Simulation summary

| compound | symmetry | case | method | result |
|---|---|---|---|---|
| RuSi | Pnma | (010) surface | PBEsol | work function Φ 4.6 eV |
| Ba2HfTaO6 | P6_3/mmc, #194 | - | r2SCAN | B_0 159 GPa |